ZrTiNbN3 [Imm2], -2.4% biaxial strain in the (001) plane
functional: CHGNet 0.3.0 (machine-learned potential)
average volume per atom: 10.8 A^3/atom

MoCo2B4 [Immm], ε = -3% along [001], all other strain components zero
functional: GGA-PBE
average DOS within approximately ±0.2 eV of the Fermi level: 0.262 states/eV per atom
energy difference ΔE with respect to the unstrained lattice: 15.32 meV/atom
uniaxial stress σ (positive in tension): -20.51 GPa

ordered AlAs0.5Sb0.5 [R3m]
functional: PET-OMat-S (machine-learned potential)
average volume per atom: 26.8 A^3/atom

Sc2PCl [Fmmm]
functional: LDA
lowest ω_opt(Γ) (< 0 if imaginary): -62.20 cm-1